According to HSE06, substitutional bismuth on the niobium site (Bi_Nb) in Ca5 F2 N4 Nb1 (Amm2) (1-in-4 replacement) (remark: doubtful: the cells may differ in a second way, such as a distortion that only some of them made, so their differences needn't come from the stated change) has a density of states within about 0.4 eV of the Fermi energy of 0.108 states/eV per atom. At the rev-vdW-DF2 level, ZnC (P63/mmc) shows a density of states within about 0.4 eV of the Fermi energy of 0.144 states/eV per atom. At the PET-OMat-S (machine-learned potential) level, In3GaNAs3 (Cm) (remark: without LO-TO splitting) shows a highest optical phonon frequency at Γ of 481 cm-1. At the r2SCAN level, C2 N1 Ta4(11-20) (R-3m) (6.2 Å thin film) shows a work function Φ of 3.7 eV.